compound; system; theory; remark; energy of the transition state less that on the clean surface, both relative to the gas [eV]
cleavage of (CH3)2NNH2* into CH3N(CH2)NH2* and H* on the (0001) face of ruthenium predosed with 1.9 chd per square nanometre; 1.59 nm² cell, chd: 1,3-cyclohexadiene; r2SCAN+rVV10//rev-vdW-DF2; "the same calculation in rev-vdW-DF2 missed its lab check on clean surfaces' barriers; the clean surface's cell may differ in width"; 0.72
loss of one H atom from adsorbed H2O2 to the Rh(111) surface, leaving OOH* and H*, at a chlorine precoverage of 6.0 atoms per nm²; 1.01 nm² surface supercell; r2SCAN+rVV10//rev-vdW-DF2; "the same calculation in rev-vdW-DF2 missed its lab check on clean surfaces' barriers; the slab's lower magnetic state isn't used; the clean surface's value is doubtful"; 0.32